Compound & System & Theory & Remark & Initial-state gallium 1s core-electron binding energy minus its mean value in the film without defects [eV] & Initial-state contribution to the Ga 1s binding energy shift, referenced to the same atom with no defect present [eV] \\
\hline
amorphous InGaZnO$_{4}$ quenched at 270 K/ps & Ga atom (bonded to 4 O; 3.61 Å from the defect) at interstitial H (charge -1; as H on metal; nearest metals Ga at 1.7 Å, In at 2.3 Å, Ga at 2.5 Å, Ga at 2.6 Å and Zn at 3.1 Å) & r²SCAN & not checked against measurements; a learned potential made the glass; usually not the lowest form at this charge; without the cell's charged background, about 0.2 eV higher per unit of positive charge; with the core hole its sign may differ & -0.26 & -0.09 \\